First-principles data

crystal; space group; theory; remark; total energy with respect to the P-1-ordered phase [meV per atom]
SrCaAg2O4; C2/m; PBEsol+D3(BJ); doubtful: it includes the strain energy of another functional's geometry; 18.88